Calculated properties

Calculations on thermal atomic layer deposition of ruthenium on Ru(0001) using sequential pulses of bis(ethylcyclopentadienyl)ruthenium, O2 and H2 (doses: 10 Pa for 2 s then 100 Pa for 10 s then 100 Pa for 10 s, with 5 s purges) with a mean-field microkinetic model on RPBE//rev-vdW-DF2 (worse than guessing on published processes) (remark: this model missed its lab check; the model has no sink for the precursor's carbon, so any that stays limits growth; no growth of Ru, with solid RuO2 favoured; that may be false, as this functional puts deposition too far uphill) yield a net Ru growth per cycle at 100 °C of 0.00 atoms/nm².

With a mean-field microkinetic model on optB88-vdW//rev-vdW-DF2 (worse than guessing on published processes), we obtain for thermal ALD of RuSi on Ru/Si-terminated CsCl-type RuSi(110) from Ru(chd)(CO)3, then SiH4 (doses: 10 Pa for 2 s then 100 Pa for 10 s, with 5 s purges, chd: 1,3-cyclohexadiene) (remark: this model missed its lab check; growth from the precursor alone may be false; the model has no sink for the precursor's carbon, so any that stays limits growth; unlimited, CVD-like growth from an endless supply of gas, off the film's composition, with solid C favoured) a net Ru growth per cycle at 400 °C of 5.0 atoms/nm² and a net Si growth per cycle at 400 °C of 7.4 atoms/nm².